First-principles data

hexagonal Hf3Ti7Ga3Sb3 (No. 189), neutral Hf antisite on the Ga site, 32-atom cell; r2SCAN+SOC; density of states within about 0.4 eV of the Fermi level 0.770 states/eV per atom
pyrite-type lead dioxide(110), 3.8 Å film; HSE12s; calculated smallest direct gap 2.061 eV
TiNiGe half-Heusler(110), 7.9 Å film; HSE06; calculated band gap 0.41 eV
Pt8SeS7 (P1); PET-OMat-S (machine-learned potential); bulk modulus 138 GPa
Mg2SeTe (P3m1); PBEsol; volume 29.6 Å³ per atom
tetragonal Nb3Au2 (No. 139); r2SCAN+SOC; density of states within about 0.2 eV of the Fermi level 0.672 states/eV per atom
Ga5N2P3 (Imm2), (100) surface, 3.6 Å film; HSE06; ionization potential 6.29 eV
rhombohedral AgNCO (No. 148), S-on-O substitution, 1 in 6; HSE06; calculated widest gap near the Fermi level 3.257 eV; calculated gap between filled and empty levels 3.257 eV
Zr3Nb2MoN6 (P-6m2), neutral Mo-on-Zr antisite (site 2 of 2), 48-atom cell, from the pure elements; SG4 (remark: doubtful: it includes the strain energy of another functional's geometry); defect formation energy 2.46 eV
orthorhombic EuNiSi2(001) (No. 63), 4.0 Å film; r2SCAN (remark: not the ground state); surface energy 1.34 J/m²
glaserite-type K3YbV2O8, neutral K vacancy (20-fold site), 28-atom cell; PBEsol (remark: 4f levels left out; 4f moments left out); net spin moment of the cell 3 μB
monoclinic ZrTiPt10 (No. 12); EAM (force field); transverse speed of sound in a polycrystal 1.361 km/s; elastic Debye temperature 182.9 K
orthorhombic MnFe2Ga (No. 71); HSE06; net moment 2.41 μB per atom
Ti5WCo4 (P4/mmm); SevenNet-l3i5 (machine-learned potential); bulk modulus 166 GPa
Nb2W2S7Te (Cm); r2SCAN+D3(BJ) (remark: doubtful: the cell's symmetry or starting geometry may have kept it from a lower structure); density of states within about 0.4 eV of the Fermi level 0.469 states/eV per atom
rhombohedral Ti2Ir3Sn2(11-20) (No. 160), 11.0 Å film; PBEsol; density of states within about 0.2 eV of the Fermi level 0.408 states/eV per atom
indium phosphide (InP), (110) facet, 18.7 Å film; LDA (remark: doubtful: it includes the strain energy of another functional's geometry); surface energy 0.78 J/m² [measured: surface energy 0.86 J/m² (single crystal, (110) face, indentation bend fracture)]
In4Bi (C2/m), (001) surface, 5.5 Å film; r2SCAN; surface energy 0.31 J/m²
orthorhombic ZrFe4SiGe (No. 65); r2SCAN (remark: doubtful); volume 13.8 Å³ per atom
BaInP (P4/nmm), (110) surface, 9.6 Å film; PBEsol; calculated band gap 0.00 eV
Ta4Rh5 (I4/mmm), (100) surface, 12.6 Å film; HSE06 (remark: doubtful: it includes the strain energy of another functional's geometry); surface energy 2.77 J/m²
SrPtAuAl5 (Imm2); r2SCAN; density of states within about 0.2 eV of the Fermi level 0.241 states/eV per atom
orthorhombic LaPt3Au (No. 44); PET-MAD-S 1.6 (machine-learned potential) (remark: doubtful: the cell and its end members may not have kept one structure); energy of mixing from LaAu4 and LaPt4 in the I4/mmm structure 7.345 meV/atom
tetragonal Ti4Nb3(110) (No. 139), 11.5 Å film; HISS; work function 4.62 eV
hexagonal SrRhAs(11-20) (No. 194), 6.2 Å film; LDA; work function 2.94 eV
TaMo3ReS10, W-on-Mo substitution (site 3 of 3) in a sheet, 1 in 6; HISS; ionization potential 5.86 eV
K2NiF4-type dicalcium silicate (No. 139), Pd-on-Si substitution, 1 in 5; PET-OMat-S (machine-learned potential); substitution energy 7.83 eV
hexagonal Ti5Ge3 (No. 193), Au-on-Ti substitution (15-fold site), 1 in 20; PBEsol; substitution energy 1.32 eV
monoclinic Hg2ZnSeTe2(010) (No. 8), 4.4 Å film; PBEsol; calculated band gap 1.53 eV
Ga2Al2P3As (Pm), neutral Ga-on-Al antisite (next to 2 As and 2 P), 32-atom cell; HSE06; calculated widest gap near the Fermi level 2.051 eV; calculated gap between filled and empty levels 2.051 eV
tetragonal Mg4AgGa5 (No. 123); r2SCAN; energy of formation -0.09 eV per atom
orthorhombic Mn3B4(100) (No. 71), 4.4 Å film; HSE03 (remark: doubtful: it includes the strain energy of another functional's geometry); surface energy 2.60 J/m²